DFT results

crystal & case & functional & remark & molecular adsorption energy (negative if bound) [eV] \\
\hline
dried non-crystalline SiO$_2$ featuring exposed, strained Si sites and free OH groups at an areal density of 1.4 nm⁻² & Ge2H6 adsorbed, 1.45 nm² supercell & optB88-vdW//r2SCAN+rVV10 & not checked against measurements; one patch of a glass that a learned potential made; the slab has a lower form & -0.68 \\
clean (0001) surface of ruthenium & tricarbonyl(trimethylenemethane)ruthenium adsorbed, 1.01 nm² supercell & optB88-vdW//r2SCAN+rVV10 & not checked against measurements; the adsorbed molecule has a nearly broken bond & -3.20 \\
clean (110) surface of tungsten & tricarbonyl(cycloheptatriene)molybdenum adsorbed, 1.13 nm² supercell & optB88-vdW//r2SCAN+rVV10 & not checked against measurements; the adsorbed molecule has a nearly broken bond & -5.32 \\
bare amorphous Al2O3 & MoCl5 adsorbed, 1.11 nm² cell & r2SCAN+rVV10 & one patch of a glass that a learned potential made; the adsorbed molecule has a nearly broken bond & -2.86 \\
Ge(100) (2×1) reconstructed surface with every dimer atom capped by one H & GeCl4 adsorbed, 1.28 nm² supercell & optB88-vdW//r2SCAN+rVV10 & not checked against measurements & -0.46 \\
non-crystalline Si$_3$N$_4$ with 4.3 surface NH$_2$ and 4.3 surface NH per square nanometer & (cyclopentadienyl)tris(dimethylamido)hafnium adsorbed on a full inhibitor layer of acetic acid (bound by AcOH + NH2* → C2H3O2* + NH3; 4.3 per nm²), less one molecule per cell,, 1.16 nm² supercell & rev-vdW-DF2//r2SCAN+rVV10 & not checked against measurements; one patch of a glass that a learned potential made; the slab has a lower form & -0.72 \\
amorphous HfO$_2$ film surface with an areal OH density of 6.7/nm² & HfCl4 adsorbed on a full inhibitor layer of ethanol (bound by EtOH + OH* → C2H5O* + H2O; 5.9 per nm²), less one molecule per cell,, 1.19 nm² supercell & rev-vdW-DF2//r2SCAN+rVV10 & not checked against measurements; it binds more strongly between the inhibitors; one patch of a glass that a learned potential made & -0.52 \\
clean (110) surface of molybdenum & Mo(CO)6 adsorbed on a full inhibitor layer of butanoic acid (bound by nPrCOOH → C4H7O* + O* + ½ H2; 3.9 per nm²), less one molecule per cell,, 1.54 nm² supercell & optB88-vdW//r2SCAN+rVV10 & not checked against measurements; it binds more strongly between the inhibitors & -0.73 \\
clean TiN (100) facet & (2,4-dimethylpentadienyl)(ethylcyclopentadienyl)ruthenium adsorbed on a full inhibitor layer of ethanol (bound by EtOH → C2H5O* + ½ H2; 6.7 per nm²), less one molecule per cell,, 1.78 nm² supercell & rev-vdW-DF2//r2SCAN+rVV10 & not checked against measurements & -0.61 \\
Cu$_2$O(100) model of the Cu native oxide, with 5.6 bridging OH sites per nm² & tetrakis(dimethylamido)hafnium adsorbed on a full inhibitor layer of ethanol (bound by EtOH + OH* → C2H5O* + H2O; 5.6 per nm²), 1.43 nm² supercell & optB88-vdW//r2SCAN+rVV10 & not checked against measurements & -0.79 \\
(0001) surface of cobalt with all fcc hollow sites occupied by hydrogen atoms & HfCl4 adsorbed, 0.84 nm² supercell & r2SCAN+rVV10 & not checked against measurements & -0.48 \\
disordered RuO2 layer on Ru(0001), with 3.8 OH per nm² (a model of ruthenium's native oxide) & butylphosphonic acid adsorbed, 1.57 nm² cell & r2SCAN+rVV10 & not checked against measurements; a lower, reacted state exists; one patch of a glass that a learned potential made & -2.25 \\
amorphous MoO$_3$ with an OH density of 4.1 nm⁻², as a model of native Mo oxide & MoO2Cl2 adsorbed on a full inhibitor layer of butylphosphonic acid (bound by BuPO3H2 + OH* → PC4H10O3* + H2O; 3.4 per nm²), 1.46 nm² supercell & ωB97M-V//r2SCAN+rVV10 & not checked against measurements; one patch of a glass that a learned potential made & -0.73 \\
bare Cu(111) & bis(ethylcyclopentadienyl)ruthenium adsorbed on a full inhibitor layer of butylphosphonic acid (bound by BuPO3H2 → PC4H10O3* + ½ H2; 5.4 per nm²), less one molecule per cell,, 1.48 nm² cell & optB88-vdW//r2SCAN+rVV10 & not checked against measurements; the reference layer relaxed to a lower form & -0.69 \\
hydroxylated m-ZrO$_2$($\bar{1}$11) with 4.5 bridging OH/nm² & butanal adsorbed, 1.33 nm² supercell & ωB97M-V//r2SCAN+rVV10 & not checked against measurements; includes a rearrangement of the surface & -1.23 \\
amorphous Ta$_2$O$_5$ film surface with an areal OH density of 4.7/nm² & bis(ethylcyclopentadienyl)ruthenium adsorbed on a full inhibitor layer of aniline (bound by aniline + OH* → C6H6N* + H2O; 3.9 per nm²), 1.27 nm² supercell & rev-vdW-DF2//r2SCAN+rVV10 & not checked against measurements; one patch of a glass that a learned potential made; the slab has a lower form & -0.65 \\
Si(100) (2×1) reconstructed surface with every dimer atom capped by one H & HfCl4 adsorbed on a full inhibitor layer of butylphosphonic acid (bound by BuPO3H2 + H* → PC4H10O3* + H2; 5.1 per nm²), less one molecule per cell,, 1.18 nm² supercell & optB88-vdW//r2SCAN+rVV10 & not checked against measurements & -1.16 \\
clean (111) surface of iridium & RuO4 adsorbed, 1.02 nm² supercell & r2SCAN+rVV10 & a lower, reacted state exists & -3.40 \\